First-principles data

Task: estimate the r²SCAN result for monoclinic Tb5YN4 in Cm.
Answer: E_form -1.51 eV per atom

Task: estimate the r²SCAN result for the tetragonal MgZn3Be4Te8(102) surface in P-4.
Answer: surface energy per unit area 0.36 J/m2